Calculated properties

Q: What does HSE06+D3 give for GeS$_2$ (space group P4$_2$/nmc, no. 137) (uniaxial strain ∥ [001]: +3%)?
A: The computed E$_g$ (direct) is 2.687 eV.

Task: estimate the DFT-HSE06 result for Cs2HgS2 (space group C2/m).
Answer: computed E$_g$ (direct) 3.107 eV

Q: What does DFT-HSE06 give for TaPbNO$_2$ (space group P4mm, no. 99)?
A: The computed E$_g$ (direct) is 2.731 eV and the harmonic average of the effective mass of holes over crystal directions is 0.351 m₀.

Task: estimate the r2SCAN0 result for C12H4Br4O2 (space group P21/c) (at 4 GPa).
Answer: computed E$_g$ (direct) 2.222 eV